Computed values

Q: What does CCSD(T)//ωB97X-D3(BJ) give for the gas-phase dissociation SnMeBr2 → SnBr2 + CH3 (remark: not checked against measurements)?
A: The bond dissociation energy at 0 K is 0.97 eV.

Q: What does B2GP-PLYP-D3(BJ)//ωB97X-D3(BJ) give for the gas-phase dissociation GaMeF2 → GaMeF + F (remark: not checked against measurements)?
A: The bond dissociation energy at 0 K is 5.50 eV.

Task: estimate the B2GP-PLYP-D3(BJ)//ωB97X-D3(BJ) result for the gas-phase dissociation NiCl2(NHMe2) → NiCl2 + HNMe2 (remark: not checked against measurements).
Answer: bond dissociation energy at 0 K 1.51 eV

Task: estimate the ωB97M-V//ωB97X-D3(BJ) result for the gas-phase dissociation AlMe(NEtMe) → AlMe + NEtMe (remark: not checked against measurements).
Answer: bond dissociation energy at 0 K 2.18 eV